Relaxed structures from a DFT study of the gas-phase protolysis NbCl2F3 + HCl → NbCl3F2 + HF

They can include metastable forms and fragments. Learned potentials proposed many of the starting structures.

The reactants' complex (3 Cl, 3 F, 1 H and 1 Nb atoms, singlet), relaxed in ωB97X-D3(BJ):
8
pbc="F F F"
Nb -0.512 0.241 -0.343
Cl 0.653 2.186 -0.734
Cl -2.457 0.618 -1.382
F -0.905 0.859 1.365
F -0.737 -1.477 0.362
F 0.459 -0.575 -1.7
Cl 1.946 -0.343 1.029
H 1.552 -1.509 1.402
